Simulation summary

zinc-blende BP [F-43m], Mo on B's site, charge +1, 2 unpaired electrons by HSE06 (partly with r2SCAN force constants) + T-matrix (remark: not checked against measurements; leaves out scattering by the defect's spin or reorientation; from a small supercell, whose images affect the defect strongly) -> phonon frequency at the scattering resonance 3.0 THz
uncovered (111) face of copper, C atom (bonded to H, 2 C and Ru; one of 4 alike) of intact adsorbed tricarbonyl(1,3-cyclohexadiene)ruthenium, coverage = 1.14/nm2 by r2SCAN on r2SCAN+rVV10 geometries (remark: at best metastable, as a reacted form is lower) -> Bader atomic charge q(C) in the electronic ground state -0.10 e, difference between the highest and lowest initial-state C 1s shifts of like atoms 0.30 eV
Ti at the Ru(0001)/Si-terminated 3C-SiC(111) coincidence interface, one impurity atom per 0.76 nm², near-coincidence match of 4:3 surface cells, in-plane rotation 30°, misfit accommodated by straining SiC 1.4% and 1.4% by r²SCAN (remark: not checked against measurements; an idealized interface, with no sites tried inside the SiC) -> segregation energy at the most stable site, relative to a substitutional site in bulk Ru (negative = favorable segregation) -0.95 eV
surface reaction HBr(ads) → Br(ads) + H(ads) on Al/Sc-terminated Al3Sc(111) by RPBE//rev-vdW-DF2 (remark: not checked against measurements) -> reaction energy relative to isolated adsorbed species, without coadsorbate interactions -1.71 eV